First-principles data

Compound; Symmetry; Case; Functional; Remark; Result
hexagonal Nb4AuC2O; P-6m2; 197Au Mössbauer spectroscopy; r²SCAN; -; "quadrupole splitting (Au) -3.59 mm/s; field gradient Vzz (Au) -33.8 ×10²¹ V/m²; field gradient's asymmetry (Au) 0.00"
tetragonal Co5Zn4; I4/mmm; -; r²SCAN; -; "field gradient Vzz (Zn) -2.13 ×10²¹ V/m²; field gradient's asymmetry (Zn) 0.68; quadrupole coupling size (Zn) 6.27 MHz; highest NQR line (Zn) 1.75 MHz"
cubic SrEuAuBi; F-43m; -; r2SCAN+U; -; Curie Weiss temperature -5.6 K
monoclinic GdBiO4; C2/c; -; r2SCAN+SOC; -; "orbital moments (spins along [−0.19 0 1], Gd) 0.013 μB; orbital moments (spins along b, Gd) 0.014 μB"
triclinic TeSe; P1; Br atom occupying a Se lattice site, Wyckoff site 1a, x = 0.5, y = 0.23, z = 0.68; HSE06; further charges may be stable; "transition level above valence band (+1/0) 0.75 eV; transition level below conduction band (+1/0) 0.27 eV"
monoclinic Cu2C2N3H2Br2; C2/c; -; r2SCAN shifted to the HSE06 gap; -; refractive index at 589 nm 1.27
cubic C; Fd-3m; As substitutional paired with a P substitutional; HSE06; "As_C–P_C(-1) is lower with its parts further apart; As_C–P_C(-2) is lower with its parts further apart; at or just beyond a band edge in HSE06"; "transition level above valence band (-1/-2) 5.31 eV; transition level below conduction band (-1/-2) 0.00 eV"
orthorhombic Sr2ZnHfS5; Cmc2_1; -; r2SCAN+SOC; -; "undoped conductivity over relaxation time (a, 600 K) 2.2e-05 ×10¹⁸ per Ω m s; undoped conductivity over relaxation time (b, 600 K) 2.3e-06 ×10¹⁸ per Ω m s; undoped conductivity over relaxation time (c, 600 K) 7.7e-06 ×10¹⁸ per Ω m s"
tetragonal Ta2VMn; P4/mmm; -; r2SCAN+SOC; -; "orbital moments (spins along c, V) -0.088 μB; orbital moments (spins along a, V) -0.079 μB"
rhombohedral YInSe2; R-3m; -; HSE06+SOC; -; "undoped Seebeck coefficient (a, 600 K) 167 μV/K; undoped Seebeck coefficient (a, 900 K) 70 μV/K; undoped Seebeck coefficient (c, 600 K) 809 μV/K; undoped Seebeck coefficient (c, 900 K) 544 μV/K"
tetragonal ScIr4Al3; P4/mmm; -; r²SCAN; -; "field gradient Vzz (Ir) -3.17 ×10²¹ V/m²; field gradient's asymmetry (Ir) 0.31"
monoclinic Al2O3(100)/tetragonal NbBO4(110) heterostructure; -; -; r2SCAN+rVV10 with HSE06 band edges; -; "valence offset (film less substrate) 1.42 eV; conduction offset (film less substrate) 3.75 eV"
tetragonal Ni6IrPt; P4/mmm; -; r²SCAN; -; "field gradient Vzz (Ir) -1.36 ×10²¹ V/m²; field gradient's asymmetry (Ir) 0.00; quadrupole coupling size (Ir) 26.8 MHz; highest NQR line (Ir) 13.4 MHz; field gradient Vzz (Pt) 0.83 ×10²¹ V/m²; field gradient's asymmetry (Pt) 0.00"
rhombohedral CsTe2O6; R-3m; -; r²SCAN; -; hole polaron mass 1.4 m_e
orthorhombic Cu2HgSnTe2Se2; Fmm2; -; r2SCAN+rVV10; -; "quadrupole coupling size (Hg) 33.2 MHz; highest NQR line (Hg) 17.6 MHz"
orthorhombic ScOCl; Pmmn; Se atom occupying a Cl lattice site; r2SCAN+rVV10 with HSE06 band edges; further charges may be stable; "transition level above valence band (+3/+1) 1.04 eV; transition level below conduction band (+3/+1) 4.96 eV"
tetragonal LaYMn4Si4; P4/mmm; -; r2SCAN+SOC; -; "magnetic anisotropy constant 0.38 MJ/m³; magnetic anisotropy energy 0.10 meV per magnetic atom"
C18H12Br2S4; P21/c; -; r2SCAN+rVV10 shifted to the HSE06 gap; -; efficiency of an ideal solar cell 0.5 μm thick by direct absorption 8.3 %
tetragonal SrPtIn3; I4mm; -; r²SCAN; -; "field gradient Vzz (Pt) -4.21 ×10²¹ V/m²; field gradient's asymmetry (Pt) 0.00"
tetragonal HfZrFe2Ir2Al2; P-4m2; -; r²SCAN; -; "quadrupole coupling size (Ir) 16.9 MHz; highest NQR line (Ir) 9.31 MHz"
Si; -; In substitutional paired with a Sn substitutional; HSE06; -; "net spin moment (charge 0) 1 μB; net spin moment (charge -1) 0 μB"
monoclinic CsOsOBr4; C2/m; 189Os Mössbauer spectroscopy; r2SCAN+rVV10; -; "quadrupole coupling (Os) -26.82 mm/s; field gradient Vzz (Os) -37.7 ×10²¹ V/m²; field gradient's asymmetry (Os) 0.31"
monoclinic Sr4RhGe; C2/c; -; r²SCAN; -; resistivity times mean free path along worst axis 190 ×10⁻¹⁶ Ω m²
MnCl6F2; C2/m; -; r²SCAN; -; "Curie temperature 48 K; mean field temperature 169 K; Curie Weiss temperature 169 K; magnon bandwidth 42 meV; spin wave stiffness 26 meV Å²; exchange stiffness 0.20 pJ/m"
trigonal BaSi4O9; P321; La atom occupying a Ba lattice site, in the growth regime where the defect forms most readily; r2SCAN with HSE06 band edges; further charges may be stable; formation energy with Fermi level in mid gap 0.52 eV
monoclinic Sc5O2; C2/c; -; r²SCAN; -; "plasma frequency 0.88 eV; rms Fermi velocity 2.05 ×10⁵ m/s; resistivity times mean free path 141 ×10⁻¹⁶ Ω m²; lowest plasma frequency 0.83 eV; highest plasma frequency 0.91 eV; resistivity times mean free path along best axis 136 ×10⁻¹⁶ Ω m²"
rhombohedral YCl; R-3m; -; r2SCAN+rVV10; -; volume 27.5 Å³/atom
hexagonal RbK3ZnSb2; P6_3/mmc; -; r2SCAN+rVV10 shifted to the HSE06 gap; -; direct absorption at 589 nm 5.2 per μm
rhombohedral Mo2Mn3Si; R-3m; -; r2SCAN+SOC; -; "orbital moments (spins along [0.31 0.62 1], Mn) 0.014 μB; orbital moments (spins along a, Mn) 0.020 μB"
tetragonal YAuIn2; I4/mmm; 197Au Mössbauer spectroscopy; r²SCAN; -; "quadrupole splitting (Au) -0.51 mm/s; field gradient Vzz (Au) -4.78 ×10²¹ V/m²; field gradient's asymmetry (Au) 0.00"
monoclinic Ba2AuIn; P2_1/m; -; r²SCAN; -; "field gradient Vzz (Au) -42.1 ×10²¹ V/m²; field gradient's asymmetry (Au) 0.22; quadrupole coupling size (Au) 557 MHz; highest NQR line (Au) 281 MHz"
Pnma SnS(100) on R-3m Ge4As2Te7(0001); -; -; r2SCAN+rVV10 with HSE06 band edges; this method missed its lab check; "valence offset (film less substrate) -0.26 eV; conduction offset (film less substrate) 0.74 eV"